## a free-standing (-101) film of 8 cation layers cut from monoclinic (P21/c) Hf0.5Zr0.5O2, Hf and Zr in alternate planes, with 3 H2O taken up on each face per 35 Å² cell
r2SCAN+rVV10 results
remark: the same calculation in HSE06 missed its lab check; sensitive to the arrangement of H; the k-mesh can miss a band edge
ionization energy from the bulk VBM averaged over both surfaces: 6.34 eV

## free-standing (001) slab of polar orthorhombic (Pca21) HfO2 with 6 cation layers, c as the polar axis, each termination takes up 2 HF per cell of area 26 Å², terminations named for their as-cleaved polarity
one-shot HSE06 on r2SCAN+rVV10 orbitals and geometries results
remark: not checked against measurements; the film left that phase as it relaxed, and what it became depends on the search; sensitive to the arrangement of H; the k-mesh can miss a band edge
ionization energy at the positive polar face: 7.51 eV
ionization energy of the negative polar surface: 7.16 eV
electron affinity χ of the positively poled surface: 1.57 eV
electron affinity (negative polarization face): 1.22 eV
theoretical E_gap (counting any surface states): 5.94 eV

## freestanding (100)-oriented monoclinic ZrO2 (P21/c) thin film with a thickness of 6 cation layers, NH-for-O exchange at a coverage of 2 per 28 Å² on each surface
r2SCAN+rVV10 results
remark: not checked against measurements; sensitive to the arrangement of H; the k-mesh can miss a band edge
ionisation energy (mean of both faces): 5.76 eV
electron affinity referenced to the mean vacuum level of the two surfaces: 1.96 eV
theoretical E_gap (counting any surface states): 3.80 eV